Computed values

compound, symmetry, theory, high-frequency dielectric constant ε_∞ (r2SCAN)
Sn3O4F4, Pbcn, r²SCAN, 3.17
Ta2In5La5Sr4O24, P-1, r²SCAN, 4.31
Al12C5S8, I-4, r²SCAN, 5.76
orthorhombic HfPbO3, Pbam, r²SCAN, 5.54
Cu12K3RbSe8, R-3m, r²SCAN, 5.19
PdCs2Te2, Immm, r²SCAN, 6.55
As2O5, C2/c, r²SCAN, 3.87
CuRb2As, Cmcm, r²SCAN, 5.75
Mg2CdSeS2, Cmc21, r²SCAN, 4.45
Cu2Li4SbAsS8, P1, r²SCAN, 6.06
Al6Zn2Cu3Li3SeS13, P1, r²SCAN, 5.07
ordered AlSb0.5P0.5, I-42d, r²SCAN, 9.07